First-principles data

YBO2S [Cmc21]; HSE06; density 2.947 g cm⁻³; mean NN distance 1.799 Å; lattice parameter a 5.354 Å; b 16.63 Å; c 4.146 Å; average bond length from S to its 5 closest atoms 2.840 Å
CoAg4Sn [C2/m]; r2SCAN; density 9.684 g cm⁻³; mean NN distance 2.803 Å; lattice parameter a 9.160 Å; b 4.211 Å; c 5.730 Å; interaxial angle β in the conventional cell 109.1 °
trigonal Ag2SnH6 [P-3m1]; r2SCAN; density 4.621 g cm⁻³; mean NN distance 1.791 Å; lattice parameter a 5.654 Å; c 4.420 Å; average distance from the Ag site to its 12 nearest neighbors 3.037 Å
triclinic CsGaGeBrCl5 [P1]; PBEsol; density 3.038 g cm⁻³; mean NN distance 2.519 Å; lattice parameter a 6.480 Å; b 6.727 Å; c 7.612 Å; average distance from the Cs site to its 7 nearest neighbors 3.546 Å
monoclinic PdGeS4 [C2/m]; r2SCAN+D3(BJ); density 4.465 g cm⁻³; mean NN distance 2.376 Å; lattice parameter a 11.27 Å; b 3.455 Å; c 5.963 Å; interaxial angle β in the conventional cell 100.2 °
rhombohedral Cd2HgBeS4 [R3m]; PBEsol; density 5.285 g cm⁻³; mean NN distance 2.357 Å; lattice parameter a 3.941 Å; c 39.43 Å; average distance from the Be site to its 4 nearest neighbors 2.268 Å
tetragonal Mg2PbSiSb4 [I-4]; r2SCAN; density 4.816 g cm⁻³; mean NN distance 2.688 Å; lattice parameter a 6.491 Å; c 12.62 Å; average distance from the Sb site to its 4 nearest neighbors 2.790 Å
tetragonal TaAuAl [I4mm]; r2SCAN; density 13.62 g cm⁻³; mean NN distance 2.732 Å; lattice parameter a 2.975 Å; c 11.15 Å; average distance from the Ta site to its 12 nearest neighbors 2.903 Å
LaMn2Ga2 [I4/mmm]; r2SCAN (remark: not the ground state); density 6.258 g cm⁻³; mean NN distance 2.744 Å; lattice parameter a 4.311 Å; c 11.09 Å; average distance from the Mn site to its 4 nearest neighbors 2.600 Å
tetragonal TaMo5Ir2 [P-4m2]; r2SCAN; density 13.90 g cm⁻³; mean NN distance 2.563 Å; lattice parameter a 4.985 Å; c 5.022 Å; average distance from the Ta site to its 14 nearest neighbors 2.905 Å
orthorhombic Nb2Se5 [Fdd2]; PBEsol; density 4.736 g cm⁻³; mean NN distance 2.443 Å; lattice parameter a 9.534 Å; b 20.70 Å; c 8.254 Å; d_avg (Se site to first-shell neighbours) 2.484 Å
orthorhombic GaAsO4 [Cmmm]; r2SCAN; density 6.033 g cm⁻³; mean NN distance 1.843 Å; lattice parameter a 6.117 Å; b 6.508 Å; c 2.885 Å; average distance from the Ga site to its 6 nearest neighbors 1.962 Å; vs observed: GaAsO4 (hexagonal, P3121): density 4.2 g/cm³
orthorhombic Bi2S2Se [Immm]; r2SCAN; density 6.182 g cm⁻³; mean NN distance 2.828 Å; lattice parameter a 4.106 Å; b 5.564 Å; c 13.20 Å; average distance from the Bi site to its 6 nearest neighbors 2.854 Å
orthorhombic LaLuPt2 [Amm2]; r2SCAN; density 12.71 g cm⁻³; mean NN distance 2.922 Å; lattice parameter a 4.501 Å; b 3.824 Å; c 10.69 Å; average distance from the Lu site to its 7 nearest neighbors 3.004 Å
tetragonal BaMgAg [P4/nmm]; r2SCAN; density 4.678 g cm⁻³; mean NN distance 3.106 Å; lattice parameter a 4.718 Å; c 8.597 Å; average distance from the Ag site to its 4 nearest neighbors 2.884 Å
TiB2 [I41/amd]; r2SCAN; density 4.550 g cm⁻³; mean NN distance 1.945 Å; lattice parameter a 3.106 Å; c 10.52 Å; average distance from the Ti site to its 12 nearest neighbors 2.357 Å; vs observed: TiB2 (hexagonal, P6/mmm): density 4520 kg/m³, or 4.52 g/cm³
triclinic InPS2Se2 [P1]; r2SCAN; density 3.783 g cm⁻³; mean NN distance 2.178 Å; lattice parameter a 5.896 Å; b 5.897 Å; c 6.148 Å; average distance from the In site to its 4 nearest neighbors 2.564 Å
triclinic ordered Sn0.25Si0.75O2 [P1]; PBEsol; density 2.620 g cm⁻³; mean NN distance 1.650 Å; lattice parameter a 5.063 Å; b 6.713 Å; c 7.061 Å; average bond length from Sn to its 4 closest atoms 1.930 Å
K2Li2SeS [Imma]; PBEsol; density 2.504 g cm⁻³; mean NN distance 2.764 Å; lattice parameter a 6.174 Å; b 6.189 Å; c 14.10 Å; average bond length from Se to its 4 closest atoms 2.623 Å
hexagonal Ti6InSn [P-6m2]; r2SCAN; density 6.040 g cm⁻³; mean NN distance 2.920 Å; lattice parameter a 5.893 Å; c 4.761 Å; average distance from the Sn site to its 12 nearest neighbors 2.939 Å
AgSc4Zr [P4/mmm]; r2SCAN; density 4.544 g cm⁻³; mean NN distance 3.078 Å; lattice parameter a 3.240 Å; c 13.19 Å; average distance from the Ag site to its 12 nearest neighbors 3.049 Å
ZnIn4As4Se [R3m]; r2SCAN; density 5.457 g cm⁻³; mean NN distance 2.577 Å; lattice parameter a 4.277 Å; c 52.06 Å; average distance from the Zn site to its 4 nearest neighbors 2.548 Å
cubic perovskite BaZrO3; r2SCAN; density 6.176 g cm⁻³; mean NN distance 2.277 Å; average bond length from Zr to its 6 closest atoms 2.103 Å; vs observed: density 6.24 g/cm³ (cubic perovskite)
hexagonal ZnSe [P6_3mc]; r2SCAN; density 5.271 g cm⁻³; mean NN distance 2.453 Å; lattice parameter a 4.005 Å; c 32.74 Å; average distance from the Se site to its 4 nearest neighbors 2.453 Å; vs observed: ZnSe (F-43m): density 5.26 g/cm³ (theoretical density)
Ag3Si2 [R-3m]; r2SCAN; density 7.707 g cm⁻³; mean NN distance 2.733 Å; lattice parameter a 2.930 Å; c 33.01 Å; average distance from the Ag site to its 12 nearest neighbors 2.864 Å
Zn4Se3S [P-43m]; r2SCAN; density 5.029 g cm⁻³; mean NN distance 2.392 Å; lattice parameter a 5.595 Å; average bond length from S to its 4 closest atoms 2.362 Å; average bond length from Se to its 4 closest atoms 2.444 Å
TaNb7AlGaGe2 [P1]; r2SCAN; density 8.711 g cm⁻³; mean NN distance 2.660 Å; lattice parameter a 5.206 Å; b 6.268 Å; c 6.270 Å; average bond length from Ta to its 15 closest atoms 3.078 Å
monoclinic BaPb2Br5Cl [Cm]; r2SCAN; density 4.992 g cm⁻³; mean NN distance 3.043 Å; lattice parameter a 18.01 Å; b 4.802 Å; c 7.642 Å; interaxial angle β in the conventional cell 96.59 °
orthorhombic Sn2F3Br [Cmcm]; r2SCAN; density 4.798 g cm⁻³; mean NN distance 2.356 Å; lattice parameter a 4.225 Å; b 13.88 Å; c 8.834 Å; average distance from the Br site to its 15 nearest neighbors 3.638 Å
rhombohedral CsLi2P [R-3m]; r2SCAN; density 2.898 g cm⁻³; mean NN distance 2.714 Å; lattice parameter a 4.354 Å; c 18.61 Å; average distance from the Cs site to its 14 nearest neighbors 3.830 Å
cubic ordered Cd0.25Zn0.75O [P-43m]; r2SCAN; density 6.041 g cm⁻³; mean NN distance 2.006 Å; lattice parameter a 4.679 Å; average distance from the Cd site to its 4 nearest neighbors 2.167 Å
hexagonal Mg2In [P-62m]; r2SCAN; density 3.984 g cm⁻³; mean NN distance 2.968 Å; lattice parameter a 8.158 Å; c 3.545 Å; average distance from the In site to its 9 nearest neighbors 3.030 Å; vs observed: a = 8.27, c = 3.42 Å (Fe2P type)